DFT results

According to hybrid DFT (HSE06), Cr(Zn) in wurtzite zinc oxide (P6_3mc) (remark: less sure for a partly filled d or f shell; the host's gap may be too narrow; this method missed its lab check) has a (+/2+) level relative to the valence band maximum of 1.49 eV and a (+/2+) level's depth below the conduction band minimum of 1.05 eV. At the hybrid DFT (HSE06) level, W at the S position paired with a vacancy of S across the layer in a free-standing 2H-WS2 monolayer (remark: such values missed their lab check) shows a (+/2+) level relative to the valence band maximum of -0.48 eV, a (+/2+) level's depth below the conduction band minimum of 2.84 eV, a CTL (+2/+1) w.r.t. vacuum of -6.59 eV, a (0/+) level relative to the valence band maximum of 0.60 eV, a donor ionization energy (0/+) of 1.76 eV and a CTL (+1/0) w.r.t. vacuum of -5.51 eV. At the DD-RSH-CAM level, Nb(Zr) in monoclinic zirconia (remark: less sure for a partly filled d or f shell; this method missed its lab check) shows a (0/+) level relative to the valence band maximum of 4.38 eV, a donor ionization energy (0/+) of 1.91 eV, an acceptor ionization energy (-/0) of 5.02 eV and a (-/0) level's depth below the conduction band minimum of 1.27 eV. At the hybrid DFT (HSE06) level, substitutional Cu on the In site in freestanding InSe monolayer (remark: a charge is only barely stable; such values missed their lab check) shows a (0/+) level relative to the valence band maximum of 0.02 eV, a donor ionization energy (0/+) of 2.25 eV and a CTL (+1/0) w.r.t. vacuum of -6.41 eV. At the HISS level, Rh(i) in silicon-I (net spin moment: 1 μB for charge 0, 0 μB for charge -1) (remark: this method missed its lab check) shows an acceptor ionization energy (-/0) of 0.85 eV and a (-/0) level's depth below the conduction band minimum of 0.57 eV. According to DD-r²SCAN, V(Hf) in monoclinic hafnium oxide (P2_1/c) (net spin moment: 1 μB for charge -3, 0 μB for charge -4) (remark: one charge is never the lowest (negative U)) has a (4-/3-) level relative to the valence band maximum of 2.42 eV and a (4-/3-) level's depth below the conduction band minimum of 4.16 eV. At the hybrid DFT (HSE06) level, Sb(Al) in monoclinic Al7 B1 N8 (Cm) (ordered alloy, Wyckoff position 4b, coordinated by 4 N at an average distance of 1.90 Å) (remark: the host's gap may be too narrow) shows a (2-/0) level relative to the valence band maximum of 4.42 eV and a (2-/0) level's depth below the conduction band minimum of 0.64 eV. According to DD-RSH-CAM, As(O) in α-alumina (R-3c) (remark: the host's gap may be too wide; this method missed its lab check) has a (+/3+) level relative to the valence band maximum of 4.80 eV, a (+/3+) level's depth below the conduction band minimum of 5.18 eV, a (0/+) level relative to the valence band maximum of 5.21 eV, a donor ionization energy (0/+) of 4.77 eV, an acceptor ionization energy (-/0) of 5.86 eV and a (-/0) level's depth below the conduction band minimum of 4.12 eV. At the r²SCAN with HSE06 band edges level, O(Ge) in tetragonal Ge1 Si3 (P-4m2) (ordered phase of the alloy) (remark: this method missed its lab check) shows an acceptor ionization energy (-/0) of 0.81 eV and a (-/0) level's depth below the conduction band minimum of 0.12 eV. At the DFT (r2SCAN) level, As on In's site in zinc-blende InP (F-43m) (in its lowest form at each charge) shows a (+/2+) level relative to the valence band maximum of 0.31 eV, a pressure coefficient of the (+2/+1) transition level relative to the valence band maximum of 11 meV/GPa and a pressure coefficient of the (+2/+1) transition level relative to the conduction band, as depth below the CBM of 74 meV/GPa. According to hybrid DFT (HSE06), a nearest-neighbor V(As)–C(As) pair in zinc-blende gallium arsenide (F-43m) (lowest-energy configuration for each charge state) has a (0/2+) level relative to the valence band maximum of 0.32 eV, a pressure coefficient of the (+2/0) transition level relative to the valence band maximum of -94 meV/GPa and a pressure coefficient of the (+2/0) transition level relative to the conduction band, as depth below the CBM of 211 meV/GPa. According to hybrid DFT (HSE06), Rh on Sn's site in rutile SnO2 (P42/mnm) (remark: less sure for a partly filled d or f shell; the host's gap may be too narrow) has a (0/+) level relative to the valence band maximum of 0.97 eV, a donor ionization energy (0/+) of 1.89 eV, an acceptor ionization energy (-/0) of 2.18 eV and a (-/0) level's depth below the conduction band minimum of 0.68 eV.